First-principles data

We ran r2SCAN+rVV10 on KCuHfS3 [Cmcm] and found that its volume is 20.8 Å³/atom.